Computed values

Cr2MoS2Se4 (P3m1)
functional: DFT-HSE06
calculated band gap: 1.09 eV

Ba2UMnO6 (Fm-3m)
functional: DFT-HSE06
calculated band gap: 1.66 eV

B1 NaCl, +2.25% biaxial strain in the (110) plane, other dimensions held
functional: HSE06@PBE
calculated band gap: 6.24 eV
expt.: unstrained NaCl (rock-salt, Fm-3m): band gap 8.5 eV (approximate)

NbNi2Fe (P4/mmm)
functional: DFT-r2SCAN
calculated band gap: 0.00 eV

alpha-Mg2V2O7 (P2_1/c), -2% uniaxial strain along [010]
functional: DFT-HSE06
calculated band gap: 4.92 eV

CoNi2 (C2/m)
functional: PBEsol+SOC
calculated band gap: 0.00 eV

W3GaC2 (P6_3/mmc), at 8 GPa
functional: AM05
calculated band gap: 0.00 eV

Ba2SO (Cc)
functional: TM
calculated band gap: 2.50 eV

C6H4FNO2 (P1), at 2 GPa
functional: HSE06+D3(BJ)
calculated band gap: 3.99 eV

Sr2Cu3O5 (Immm), -0.75% biaxial strain in the (001) plane
functional: DFT-r2SCAN
calculated band gap: 0.00 eV

Bi2ScSbTe6 (Pm)
functional: DFT-HSE06
calculated band gap: 1.02 eV

GeSiCSn (I2_12_12_1), +2% uniaxial strain along [010], other dimensions held
functional: HSEsol
calculated band gap: 0.97 eV